Calculated properties

Mn_Sc in scandium monotelluride (space group #194) (1 in 16) was studied in r²SCAN, where its density of states within about 0.4 eV of the Fermi level equals 0.649 states/eV per atom, its spin polarisation near the Fermi level equals -1.43 %, its net spin moment of the cell equals 4.51 μB and its largest spin moment on one atom equals 4.307 μB.

Neutral Al_Ti in Hf2Ti2Al3 (space group #65) (28-atom cell) was studied in HSE12s, where its density of states within about 0.4 eV of the Fermi level equals 0.459 states/eV per atom.